tetragonal Mg3Cd5SbN (space group P4mm, no. 99), wavelength: 800, thickness: 10 by r²SCAN, from the optical spectrum → plasma frequency of the conduction electrons 4.44 eV
tetragonal Cu2Zn3O5 (space group I-4m2, no. 119) by r²SCAN+U → mass density 5.85 g/cm3, formation energy ΔEcp relative to the most competing phases 45 meV atom⁻¹
trigonal CaZnAlGe2 (space group P3m1, no. 156) by r²SCAN → incompressibility 60 GPa
cubic Ba4HfAs4 (space group P-43n, no. 218) by HSE06 → calculated band-gap energy 1.75 eV